Calculated properties

* zincblende GeSi, substitutional hafnium on the silicon site, ordered structure, neutral charge state: HSE06 (partly with r2SCAN force constants) + T-matrix (remark: not checked against measurements; from a small supercell, whose images affect the defect strongly; the real, disordered material conducts heat much less well) ν_res for phonon scattering 1.7 THz
* beta-SiC, substitutional zinc on the carbon site, defect charge +1, spin magnetic moment 3 μB: PBEsol (partly with r2SCAN force constants) + T-matrix (remark: not checked against measurements; the defect's scattering is probably a little low; a weak resonance can come from the cell's size; leaves out scattering by the defect's spin or reorientation; from a small supercell, whose images affect the defect strongly) ν_res for phonon scattering 3.7 THz
* cubic BAs, substitutional hafnium on the boron site, q = +1, with off-site relaxation of the hafnium atom: HSE06 (partly with r2SCAN force constants) + T-matrix (remark: not checked against measurements; from a small supercell, whose images affect the defect strongly) ν_res for phonon scattering 2.3 THz
* cubic diamond (C), substitutional tungsten dopant, neutral defect with 2 unpaired electrons: HSE06 (partly with r2SCAN force constants) + T-matrix (remark: not checked against measurements; leaves out scattering by the defect's spin or reorientation; from a small supercell, whose images affect the defect strongly) ν_res for phonon scattering 4.3 THz
* MgO [Fm-3m], Au on Mg's site, charge +1, 2 unpaired electrons: r2SCAN + T-matrix (remark: not checked against measurements; the defect's scattering is probably a little low; a weak resonance can come from the cell's size; leaves out scattering by the defect's spin or reorientation) ν_res for phonon scattering 3.6 THz
* zincblende GaAs [F-43m, No. 216], substitutional potassium on the gallium site, q = -2, with off-site relaxation of the potassium atom: r2SCAN + T-matrix (remark: not checked against measurements; the defect's scattering is probably a little low; a weak resonance can come from the cell's size; rough, as an atom is too loosely held to be harmonic) ν_res for phonon scattering 1.2 THz
* BN [F-43m, No. 216], substitutional iron on the boron site, net charge +1 e: HSE06 (partly with r2SCAN force constants) + T-matrix (remark: not checked against measurements; the defect's scattering is probably a little low; a weak resonance can come from the cell's size; from a small supercell, whose images affect the defect strongly) ν_res for phonon scattering 8.0 THz
* wurtzite ZnO [P63mc], As on Zn's site, charge +3: r2SCAN + T-matrix (remark: not checked against measurements; the defect's scattering is probably a little low; a weak resonance can come from the cell's size) ν_res for phonon scattering 5.5 THz